DFT results

| formula | space group | system | theory | remark | heat of formation [eV/atom] |
|---|---|---|---|---|---|
| La6CoSn2 | #189 | - | HSE06 | - | -0.42 |
| HfMgTi2Sb2 | #107 | - | r2SCAN | - | -0.46 |
| Ge2SnSSe2 | #5 | C2-type order, 50% pairs of dissimilar atoms | LDA | doubtful: it relaxed to a cell whose proportions differ from the given one's by over 8% | -0.29 |
| SrMgLiSi2 | P42/mmc | - | PET-OMat-S (machine-learned potential) | - | -0.35 |
| SnMg5Se4Te2 | #156 | - | PBEsol+D3 | doubtful: it includes the strain energy of another functional's geometry | -0.89 |
| BaLa2SnO6 | #123 | - | r2SCAN | - | -2.18 |
| Y2IrCu3 | #166 | - | r²SCAN+rVV10 | - | -0.42 |
| SrBi2S6 | P-31m | - | r2SCAN | - | -0.39 |
| Co5Pb | Cmmm | - | BEEF-vdW | - | 0.31 |
| Sc2Ru4GaIn | #123 | - | PBEsol | - | -0.32 |
| Hg2TlAlCl4 | #8 | - | PBEsol | - | -1.00 |
| Sr3CaO4 | Pm-3m | - | PBEsol | - | -2.83 |
| CdHfNbC | #10 | - | PBEsol | - | -0.50 |
| InGa6Sb7 | #160 | - | PET-OMat-S (machine-learned potential) | - | -0.13 |
| ScCr8CoSi2 | #141 | - | PBE | - | -0.03 |
| Sn3NbN | Pm-3m | - | revTPSS | - | 0.48 |